Within DFT-PBE, the TiRuNiGa (110) surface in P4mm (4.3 Å thick film) is found to have a density of states within about 0.2 eV of the Fermi level of 0.755 states/eV per atom.
Within revPBE, a thin (110)-oriented layer of NiAl (with a thickness of about 12 Å) is found to have a density of states within about 0.2 eV of the Fermi level of 0.477 states/eV per atom.
Within LDA+SOC, a thin (010)-oriented layer of TiSi (~8 Å thick, outermost Ti replaced by Zr) is found to have a density of states within about 0.2 eV of the Fermi level of 0.647 states/eV per atom.
Within DFT-PBE, ordered Hf0.5Zr0.5 in P-6m2 is found to have a density of states within about 0.2 eV of the Fermi level of 0.895 states/eV per atom and a mean Fermi velocity of 3.324 10⁵ m/s.